Co2GaGe in Fm-3m
functional: PBEsol+SOC
net spin moment: 0.3 μB/atom

TiPtCu2 in P4/mmm, in the unit cell of HfPtCu2
functional: DFT-PBEsol
net spin moment: 0.2 μB/atom